Simulation summary

Q: What does GGA-PBEsol give for the band of the O-H stretch of weakly hydrogen-bonded OH bonded to Si (2 modes per cell) at the reacting site before the step O-SiMe3* + [AlMe2(OiPr)]2 → O-Al2Me3(OiPr)2* + SiMe4 (earlier: SiMe3(NMe2) binds at O-H and loses NMe2 as HNMe2) on α-cristobalite SiO2(101) slab bearing 4.9 single silanols (≡Si-OH) per square nanometer of surface (lateral cell size 1.6 nm²)?
A: The average interatomic distance in the bonds that stretch is 0.979 Å.